Simulation summary

According to HSE06, a Si antisite on the C site (SiC) in β-SiC (3C polytype, charge +1, spin 1/2, about Cs symmetry, nucleus: Si with 4 Si at 2.16 to 2.24 Å, part of the defect and with the most spin) has an atomic spin population (Voronoi partitioning) of 0.254 electrons, an atomic s spin population ρ_s (PAW sphere) of 0.003 electrons, a PAW-sphere p spin population of the atom of 0.132 electrons and a d-orbital spin population in the atom's PAW sphere of 0.008 electrons.
According to HSE06, the Zr-Ba pair (ZrHf–BaHf) in monoclinic HfO2 (space group P21/c, No. 14) (charge -1, spin 1/2, about C1 symmetry, nucleus: Hf with 7 O at 2.00 to 2.74 Å, 2.74 Å from the atom with the most spin) (remark: this charge is never the stable one) has an atomic spin population (Voronoi partitioning) of -0.011 electrons, a PAW-sphere p spin population of the atom of -0.001 electrons and a d-orbital spin population in the atom's PAW sphere of -0.009 electrons.